Simulation summary

Q: What does r²SCAN give for Mg$_3$Ni$_2$ (R-3)?
A: The colour CIELAB (L*) is 80, the colour CIELAB (a*) is 6, the colour CIELAB (b*) is -3 and the colour CIELAB (C*) is 7.

Task: estimate the r²SCAN result for Tb$_3$Se$_4$ (I-43d).
Answer: colour CIELAB (L*) 52, colour CIELAB (a*) 6, colour CIELAB (b*) -11 and colour CIELAB (C*) 13

Q: What does r²SCAN give for LaAuZn3 (I4mm)?
A: The colour CIELAB (L*) is 81, the colour CIELAB (a*) is -1, the colour CIELAB (b*) is 6 and the colour CIELAB (C*) is 6.

Task: estimate the r²SCAN result for Ta6Ni16Si7 (Fm-3m).
Answer: colour CIELAB (L*) 79, colour CIELAB (a*) 1, colour CIELAB (b*) 4 and colour CIELAB (C*) 4

Q: What does r²SCAN give for ZrTaAs (I4/mmm)?
A: The colour CIELAB (L*) is 79, the colour CIELAB (a*) is -5, the colour CIELAB (b*) is 4 and the colour CIELAB (C*) is 6.

Q: What does r²SCAN give for Zr$_3$Al$_5$ (Cmcm)?
A: The colour CIELAB (L*) is 75, the colour CIELAB (a*) is 0.00, the colour CIELAB (b*) is -1 and the colour CIELAB (C*) is 1.

Q: What does r²SCAN give for Ca$_3$Mg$_2$Ag$_3$ (P6$_3$/mcm)?
A: The colour CIELAB (L*) is 89, the colour CIELAB (a*) is 0.00, the colour CIELAB (b*) is 6 and the colour CIELAB (C*) is 6.

Q: What does r²SCAN give for GdURu$_2$ (P4/mmm)?
A: The colour CIELAB (L*) is 78, the colour CIELAB (a*) is 3, the colour CIELAB (b*) is -2 and the colour CIELAB (C*) is 4.

Q: What does r²SCAN give for Sr$_2$Pt$_2$Sn (Immm)?
A: The colour CIELAB (L*) is 74, the colour CIELAB (a*) is 4, the colour CIELAB (b*) is 2 and the colour CIELAB (C*) is 5.

Task: estimate the r²SCAN result for Ti$_3$InC (Cmcm).
Answer: colour CIELAB (L*) 75, colour CIELAB (a*) -2, colour CIELAB (b*) 4 and colour CIELAB (C*) 5

Q: What does r2SCAN+rVV10 give for SrLa$_5$As$_6$ (C2/m)?
A: The colour CIELAB (L*) is 60, the colour CIELAB (a*) is 0.00, the colour CIELAB (b*) is 1 and the colour CIELAB (C*) is 1.

Q: What does r²SCAN give for Ca$_2$Pt$_2$Ge$_3$ (Cmcm)?
A: The colour CIELAB (L*) is 73, the colour CIELAB (a*) is 0.00, the colour CIELAB (b*) is -1 and the colour CIELAB (C*) is 1.

Q: What does r²SCAN give for Cu$_5$Ge (Cmmm)?
A: The colour CIELAB (L*) is 84, the colour CIELAB (a*) is 6, the colour CIELAB (b*) is 9 and the colour CIELAB (C*) is 11.

Q: What does r²SCAN give for V$_6$CrAl (Pm-3)?
A: The colour CIELAB (L*) is 83, the colour CIELAB (a*) is 0.00, the colour CIELAB (b*) is 5 and the colour CIELAB (C*) is 5.

Task: estimate the r²SCAN result for VMnNi2 (P4/mmm).
Answer: colour CIELAB (L*) 84, colour CIELAB (a*) -2, colour CIELAB (b*) 3 and colour CIELAB (C*) 4

Task: estimate the r²SCAN result for Mg$_6$Ir$_{11}$B$_6$ (Pmmm).
Answer: colour CIELAB (L*) 74, colour CIELAB (a*) -1, colour CIELAB (b*) 6 and colour CIELAB (C*) 6